Q: What does ωB97M-V//ωB97X-D3(BJ) give for the capture of a free electron by vapor-phase Ru(CO)4(PF3) with dissociation to Ru(CO)4⁻ + PF3 (remark: not checked against measurements)?
A: The thermochemical threshold energy at 0 K is -0.23 eV.

Q: What does PBE0-D3(BJ)//ωB97X-D3(BJ) give for the CHF2CF2 + H⁺ + 2e⁻ channel in the electron ionization of gas-phase CHF2CHF2 (parent molecule: 1,1,2,2-tetrafluoroethane)?
A: The thermochemical threshold energy at 0 K is 17.82 eV.

Q: What does ωB97M-V//r2SCAN+rVV10 give for Ti(OiPr)4 adsorbed on Si0.5Ge0.5(100)-(2×1), with one H on each dimer atom (coverage 0.41 per nm², intact) (remark: not checked against measurements; one random arrangement of the alloy)?
A: The adsorption energy (negative if bound) is -0.93 eV.

Q: What does r2SCAN give for interstitial H in non-crystalline In-Zn oxide of metal ratio In:Zn = 1:1 (162-atom sample no. 7) (remark: a learned potential made the glass; not checked against measurements)?
A: The mean energy over all O sites, relative to the most stable form found (charge +1) is 0.74 eV and the standard deviation of the energy over all O sites (charge +1) is 0.31 eV.

Q: What does PBEsol give for the band of the bend of OH bonded to Ge (the lower in wavenumber of 2 such; one mode per cell) at the reacting site after the step O-H* + HfCl4 → O-HfCl3* + HCl on dimerized Ge(100)-(2×1) slab with one Ge–OH and one Ge–H bond per dimer (all Ge–OH on the same side of the row) (1.3 nm² cell) (remark: the product may have lower forms)?
A: The harmonic wavenumber is 880 cm-1.

Q: What does PBEsol give for rutile TiO2 ((100) film clamped to the lattice of IrO2, space group Pnn2, the ideal rutile cell's axes) (remark: not checked against measurements; undoped rutile TiO2 comes out much too soft)?
A: The mean polar displacement of Ti along a is 0.000 Å, the mean polar displacement of Ti along b is 0.000 Å and the mean polar displacement of Ti along c is 0.235 Å.

Task: estimate the ωB97M-V//PBE0-D3(BJ) result for the gas-phase reaction Ir(iPr-amd)(cod) + H2 → IrH(cod) + HiPr-amd (cod: 1,5-cyclooctadiene, iPr-amd: N,N'-diisopropylacetamidinato) (remark: not checked against measurements).
Answer: reaction enthalpy at 298 K 168.5 kJ/mol, Gibbs energy of reaction at 298 K and 1 bar 139 kJ/mol, Gibbs energy of reaction at 500 K and 1 bar 118 kJ/mol and Gibbs energy of reaction at 700 K and 1 bar 97 kJ/mol

Q: What does r2SCAN-D4/SMD//B3LYP-D4 give for the aqueous cleavage of the Si-F bond of Si(SiH3)3-F (a cluster model of silicon after a halogen's etch) by water (helped by NH3) (3 further explicit waters, etchant at 1 mol/L, associative path) (remark: this method missed its lab check; the change with temperature is unreliable)?
A: The log10 of the Eyring rate per bond in s⁻¹ (80 °C, 1 mol/L of etchant) is 6.9.

Experimentally, BiIn (P4/nmm) has a = 5.015, c = 4.781 Å.
Task: estimate the r2SCAN result for BiIn in No. 129 (remark: without dispersion, so weakly bound layers or chains may lie too far apart).
Answer: lattice constant a 4.858 Å and lattice constant c 5.361 Å

Task: estimate the PBE0-D3(BJ)/SMD//B3LYP-D4 result for the aqueous oxidation of the Si-Si bond of Si(OSiH3)2(SiH3)-SiH3 (a cluster model of silicon under its native oxide) by HO2⁻ (3 further explicit waters, etchant at 1 mol/L, multistep oxidation) (remark: this method missed its lab check; the change with temperature is unreliable; rough, as its top isn't a saddle).
Answer: log10 of the Eyring rate per bond in s⁻¹ (80 °C, 1 mol/L of etchant) 7.0

Q: What does PBE0-D3(BJ)//ωB97X-D3(BJ) give for gaseous CH2CN (name: cyanomethyl radical)?
A: The adiabatic ionization energy is 10.39 eV.

Q: What does PBE0-D3(BJ) give for the gas-phase reaction AlF2Cl → AlF2 + Cl (remark: not checked against measurements)?
A: The bond dissociation enthalpy at 298 K is 471.9 kJ/mol and the reaction entropy at 298 K and 1 bar is 132 J/(mol K).

Q: What does r2SCAN give for monoclinic Hf0.5Zr0.5O2, space group P21/c, doped with gadolinium (12.5% of cation sites) and containing 3.12% compensating oxygen vacancies (clamped to the polar phase's (001) plane at 0% biaxial strain, in its own lowest orientation, one quasi-random Hf14Zr14Gd4O62 cell) (remark: not checked against measurements)?
A: The shortest edge of the pseudocubic cell is 5.098 Å, the middle edge of the pseudocubic cell is 5.285 Å and the longest edge of the pseudocubic cell is 5.339 Å.

Task: estimate the rev-vdW-DF2 result for Ti(NH2)I4 on N/Ti-terminated TiN(100) (remark: this method missed its lab check).
Answer: formation energy (against Ti(s), HI(g), NH3(g) and H2(g)) -8.59 eV

Task: estimate the r2SCAN result for a native carbon interstitial (C(i)) in 4H-CSi (net spin 2 μB at charge 0 and 1 μB at charge -1, in a metastable form at charge 0) (remark: such values missed their lab check).
Answer: relaxation energy (charge 0, from the geometry of charge -1) 0.99 eV, Huang Rhys factor (charge 0, from the geometry of charge -1) 22, effective phonon energy (charge 0, along the 0/-1 configuration coordinate) 42 meV, relaxation energy (charge -1, from the geometry of charge 0) 0.74 eV, Huang Rhys factor (charge -1, from the geometry of charge 0) 13 and effective phonon energy (charge -1, along the 0/-1 configuration coordinate) 53 meV

Q: What does detailed balance with unit sticking on rev-vdW-DF2 give for CHCCHCO adsorbed on the (111) facet of CoSi2 with Si as the terminating layer (remark: this method missed its lab check on binding energies)?
A: The log10 of the desorption rate constant in s⁻¹ (200 °C) is -12.6, the log10 of the desorption rate constant in s⁻¹ (300 °C) is -6.8 and the log10 of the desorption rate constant in s⁻¹ (400 °C) is -2.8.

Task: estimate the HSE06-D3(BJ)//r2SCAN+rVV10 result for the reaction O-H* + HfCl4 → O-HfCl3* + HCl at a full inhibitor layer of acetylacetone (enol) (bound by Hacac + OH* → C5H7O2* + H2O; 3.0 per nm²), less one molecule per cell, on hydroxylated monoclinic ZrO2 (-111) surface with a bridging OH density of 4.5 nm⁻² (1.33 nm² cell) (remark: not checked against measurements; the reference layer relaxed to a lower form).
Answer: reaction energy (from the separated reactants to the separated products) -1.44 eV

Task: estimate the harmonic transition-state theory on rev-vdW-DF2 result for I loss from SiI3CH3* to give SiI2CH3* and I* on Si-terminated C49-TiSi2(021) (a axis shortest, b axis longest) (remark: this method missed its lab check on barriers).
Answer: log10 of the forward rate constant in s⁻¹ (200 °C) 12.1, log10 of the forward rate constant in s⁻¹ (300 °C) 12.2, log10 of the forward rate constant in s⁻¹ (400 °C) 12.2, log10 of the backward rate constant in s⁻¹ (300 °C, per site at unit coverages) -0.4 and log10 of the reaction probability per collision from the gas (300 °C) -0.5

Task: estimate the HSE06 result for Br on O's site in alpha-Al2O3 in R-3c (in its lowest form at each charge) (remark: not checked against measurements).
Answer: change in formation energy at a hydrostatic volume change of -1.5% (charge +1, Fermi level at the valence band top) 396 meV, change in formation energy at a hydrostatic volume change of +1.5% (charge +1, Fermi level at the valence band top) -387 meV, change in formation energy at -2% biaxial strain in the (001) plane (charge +1, Fermi level at the valence band top) 868 meV, change in formation energy at +2% biaxial strain in the (001) plane (charge +1, Fermi level at the valence band top) -623 meV, change in formation energy at -1% strain under uniaxial stress along [100] in the most favourable orientation (charge +1, Fermi level at the valence band top) 142 meV and change in formation energy at +1% strain under uniaxial stress along [100] in the most favourable orientation (charge +1, Fermi level at the valence band top) -132 meV

Q: What does transition-state theory on optB88-vdW//r2SCAN+rVV10 give for the reaction OctSH → C8H17S* + H* (by S-H scission, opening one of the surface's Si-N bonds; OctSH = 1-octanethiol) on amorphous Si3N4 with 4.3 NH2 and 4.3 NH per nm² (2.33 nm² cell, gas at 10 Pa) (remark: r2SCAN+rVV10 missed its lab check on sticking probabilities; its edge-sharing tetrahedra may be unusually reactive; one patch of a glass that a learned potential made; the product can fall back, so it assumes a further step that takes 1 s; the slab has a lower form; with estimated vibrations)?
A: The log10 of the net rate per site in s⁻¹, ignoring competing reactions (150 °C) is -7.6, the log10 of the net rate per site in s⁻¹, ignoring competing reactions (250 °C) is -9.3, the log10 of the net rate per site in s⁻¹, ignoring competing reactions (350 °C) is -10.4 and the log10 of the net rate per site in s⁻¹, ignoring competing reactions (450 °C) is -11.3.

Q: What does r2SCAN ΔSCF give for a substitutional selenium impurity paired with a substitutional antimony impurity (Se(Si)–Sb(Si)) in Si (charge +1, atom: Se with 3 Si at 2.40 Å, part of the defect) (remark: such values missed their lab check, which had only other elements; one k-point can split like atoms by about 0.3 eV)?
A: The initial-state part of the Se 3d shift (relative to Se on Si's site at charge 0) is -0.09 eV.

Q: What does rev-vdW-DF2 give for the band of the O-H stretch of OH bonded to Si (2 modes per cell) at the reacting site before the step O-H* + Mo(NtBu)2(NMe2)2 → O-Mo(NtBu)2(NMe2)* + HNMe2 on α-cristobalite SiO2(101) slab bearing 4.9 single silanols (≡Si-OH) per square nanometer of surface (1.6 nm² cell)?
A: The mean length of the stretching bonds is 0.976 Å.

Q: What does scalar-relativistic r2SCAN give for a free pair of neutral silver and osmium atoms (lowest electronic state found, relative to the separate atoms) (remark: not checked against measurements)?
A: The interaction energy (0.9 Å apart) is 422.8 eV and the interaction energy (1 Å apart) is 258.5 eV.

Task: estimate the RPBE//rev-vdW-DF2 result for *MoCl5 → *MoCl4 + *Cl on NH*-precovered Mo(110), 10.7 NH* nm⁻² (1.12 nm² cell) (remark: the barrier may be too high, as the path starts above the reactants' lowest state; the layer rearranges into a higher form than its reference, and a lower one may exist; the clean surface's value is doubtful).
Answer: energy of the transition state less that on the clean surface, both relative to the gas 5.28 eV

Task: estimate the ωB97M-V/SMD//B3LYP-D4 result for HF/H3O⁺-mediated cleavage of the Hf–N bond in aqueous solution (oxidised hafnium nitride surface modelled as a Hf(OH)3-NH2 cluster) (3 further explicit waters, etchant at 1 mol/L, its parts already together, a path on which the metal first binds the new group) (remark: this method missed its lab check; the change with temperature is unreliable; the metal has fewer neighbors than in many solids, so may react far more easily than its film; the metal may hold too few waters; ωB97M-V's barriers on metals are below measured ones).
Answer: Gibbs energy barrier at 80 °C (largest rise from the reactants or any minimum reached first) 57.3 kJ/mol and log10 of the Eyring rate per bond in s⁻¹ (80 °C, 1 mol/L of preassociated etchant) 4.4

Task: estimate the B2GP-PLYP-D3(BJ)//ωB97X-D3(BJ) result for gaseous P(SH) (name: (sulfanyl)phosphorus) (remark: not checked against measurements).
Answer: anion vertical detachment energy 1.29 eV

Q: What does rev-vdW-DF2 give for Ir(cyclo[CCH2CH2CHCHCH2CH2CH])Cp adsorbed on Ir(111)?
A: The shortest bond from adsorbate Ir to surface Ir is 2.55 Å, the shortest bond from adsorbate C to surface Ir is 2.03 Å, the longest C-C bond length within the adsorbate is 1.55 Å and the longest Ir-C bond length within the adsorbate is 2.23 Å.

Task: estimate the r2SCAN result for Rh_i in amorphous Cu50Ta50 (relaxed from the largest voids, mean over sites) (remark: a learned potential made the glass).
Answer: Bader charge of Rh (at the easiest hop's saddle) -1.01 e, Bader volume of Rh (at the easiest hop's saddle) 18.0 Å³, magnetic moment of Rh (at the easiest hop's saddle) 0.0 μB and distance from Rh to its nearest atom (at the easiest hop's saddle) 2.39 Å

Task: estimate the r2SCAN result for a strontium dopant on a hafnium site (Sr(Hf)) in ferroelectric orthorhombic HfO2 (in its lowest form at each charge) (remark: not checked against measurements).
Answer: transition level above valence band (0/-2) 0.36 eV, pressure coefficient of the transition level's height above the valence band (0/-2) 1 meV/GPa and pressure coefficient of the transition level's depth below the conduction band (0/-2) 10 meV/GPa

Task: estimate the PBEsol + Boltzmann transport with a constant mean free path result for C15 TaV2 in Fd-3m (r2SCAN structure) (remark: the same calculation in r2SCAN missed its lab check).
Answer: ordinary weak-field Hall coefficient at 295 K (negative if electron-like) 2.82 ×10⁻¹⁰ m³/C

Task: estimate the r2SCAN+rVV10 result for the reaction [C6H6N]* + SiH2I2 → I* + [C6H6N]SiH2I at a full inhibitor layer of aniline (bound by aniline → C6H6N* + ½ H2; 5.4 per nm²), less one molecule per cell, on bare Cu(111) (1.48 nm² cell) (remark: not checked against measurements).
Answer: reaction energy (from the separated reactants to the adsorbed products) -2.12 eV and reaction energy (from the separated reactants to the separated products) -1.52 eV

Q: What does PBE0-D3(BJ)//ωB97X-D3(BJ) give for the gas-phase DEA channel Ti(GeH3)Cl3 + e⁻ → TiCl3 + GeH3⁻ (remark: not checked against measurements)?
A: The thermochemical threshold energy at 0 K is 0.01 eV.